[MACE-MPA-0 (machine-learned potential)] Li₄Cd₂SiGeO₈ (space group Pm): volume = 12.0 Å³ per atom
[DFT (r2SCAN)] Zr₂SeTe₃ (space group P3m1), neutral selenium self-interstitial, 24-atom cell: density of states within about 0.4 eV of the Fermi energy = 0.275 states/eV per atom
[DFT (PBE)] InGa2Sn3 (space group I-4m2) (remark: doubtful: the cell and its end members may not have kept one structure): enthalpy of mixing ΔH_mix from the I-4m2 end members GaSn and InSn = 12.8 meV atom⁻¹
[rev-vdW-DF2] α-germanium selenide (space group Pnma) (remark: doubtful): directional harmonic mean hole mass ⟨1/mh*⟩⁻¹ = 0.319 m_0
[DFT (PBEsol)] NiAs-type CrSb (space group P63/mmc), (10-10) surface, 7.0 Å film: density of states within about 0.2 eV of the Fermi energy = 0.421 states/eV per atom, DOS spin polarization near EF = 66.25 %, maximum local spin moment = 3.157 μ_B
[DFT (PBE)] WMoN₂ (space group P3m1), neutral tungsten vacancy, 36-atom cell, from the pure elements: energy of formation = 1.66 eV
[DFT (r2SCAN)] LaCuSbO (space group P4/nmm), (100) surface, 8.2 Å film: workfunction = 2.90 eV
[DFT (r2SCAN)] MgZn2-type ScRu₂, neutral ruthenium vacancy (site 1 of 2), 36-atom cell, Ru-rich (remark: doubtful: it includes the strain energy of another functional's geometry): energy of formation = 1.77 eV
[optB86b-vdW] aluminum oxychloride (AlOCl) (space group Pmmn), 2D sheet, 3 layers: theoretical energy band gap = 5.93 eV
[HSE06@PBE] Hg₂SiO₄ (space group Fddd), 2D sheet, 1 layer: theoretical energy band gap = 4.49 eV
[DFT (LDA)] 2H-molybdenum ditelluride (space group P6₃/mmc), 2D sheet, 1 layer: IP = 5.10 eV; vs measured: MoTe2 (P63/mmc): ionisation energy 4.9 eV ((0001) face, photoemission)
[DFT (PBE)] alpha-tantalum hemicarbide, neutral carbon vacancy, 27-atom cell, C-rich (remark: doubtful: it includes the strain energy of another functional's geometry): energy of formation = 3.11 eV